formula; symmetry; case; functional; remark; result
Nb2ZrHfN4; #25; (001) in-plane biaxial strain of +2%; PET-OMat-S (machine-learned potential); -; "energy relative to the unstrained cell 14.92 meV/atom; mean in-plane stress, positive in tension 10.08 GPa"
Sb2STe2; -; atomically thin sheet, +1.5% equibiaxial in-plane strain; SevenNet-l3i5 (machine-learned potential); without LO-TO splitting; highest zone-center phonon 233 cm-1
CdI2-type CoBr2; -; -; rVV10; -; lowest optical phonon at the zone centre (negative if imaginary) 94.39 cm⁻¹
Al10WNb; #148; ε_[0001] = +2%, uniaxial; r2SCAN; -; volume 15.7 Å³/atom